Calculated properties

Crystal & System & Method & Remark & Result \\
\hline
reaction SiH4* → SiH3* + H* on Si-terminated IrSi(011) (axes b < a < c) precovered with 4.4 PF3 per nm² & supercell area of 1.57 nm² & RPBE//rev-vdW-DF2 & an adsorbed state may be short-lived; the saddle is mainly another motion than the bond's breaking & activation energy of the reverse reaction from the separately adsorbed products 0.55 eV \\
the reaction SiHCl3* → SiHCl2* + Cl* on Si-terminated CoSi2(111) precovered with 1.3 iPr-amd per nm² & 1.49 nm² cell, iPr-amd: N,N'-diisopropylacetamidinate & RPBE//rev-vdW-DF2 & - & activation energy of the reverse reaction from the separately adsorbed products 1.94 eV; transition-state energy referenced to the vapour-phase reactant 2.38 eV \\
SiH4* dissociating to SiH3* + H* on Ni/Si-terminated NiSi(111) at 1.9 Me-amd/nm² & 1.54 nm² cell, Me-amd: N,N'-dimethylacetamidinate & rev-vdW-DF2 & this method missed its lab check on clean surfaces' barriers; the layer rearranges into a higher form than its reference, and a lower one may exist; the search may have missed a lower arrangement of the layer & activation energy of the reverse reaction from the separately adsorbed products 1.26 eV \\
O2(ads) → 2 O(ads) on Cp-covered Rh(211) (1.7 Cp nm⁻²) & supercell area of 1.78 nm² & optB88-vdW//rev-vdW-DF2 & the same calculation in rev-vdW-DF2 missed its lab check on clean surfaces' barriers; the search may have missed a lower arrangement of the layer & activation energy of the reverse reaction from the separately adsorbed products 2.62 eV \\